Computed values

[SevenNet-0 (machine-learned potential)] TaAgSrS4 [P21/m] (remark: doubtful: it relaxed to a cell whose proportions differ from the given one's by over 8%): bulk modulus B0 = 12 GPa
[PBEsol] FrSnTe3 [P-1] (remark: doubtful: it relaxed to a cell whose proportions differ from the given one's by over 8%): bulk modulus B0 = 11 GPa
[PBEsol] TiNi3Al4 [I4/mmm]: bulk modulus B0 = 147 GPa
[HSE06] Al3Ni2Ru2Ti [Amm2]: bulk modulus B0 = 200 GPa
[PET-MAD-S 1.6 (machine-learned potential)] Nb5TaB8 [C2]: bulk modulus B0 = 225 GPa
[EAM (force field)] CoNiCu3 [I4mm]: bulk modulus B0 = 137 GPa
[MACE-MPA-0 (machine-learned potential)] Sr2Y2O5 [C2/m]: bulk modulus B0 = 105 GPa
[SevenNet-0 (machine-learned potential)] La3Al4Sn2 [C2/m]: bulk modulus B0 = 58 GPa
[PBEsol] SnY4SbS2 [P2/m]: bulk modulus B0 = 75 GPa
[PBEsol] Nb3TaC2 [Pmn21]: bulk modulus B0 = 250 GPa
[SevenNet-0 (machine-learned potential)] ZrMgSb [P4/nmm]: bulk modulus B0 = 50 GPa
[PBEsol+D3] CdRb2F4 [I4/mmm]: bulk modulus B0 = 47 GPa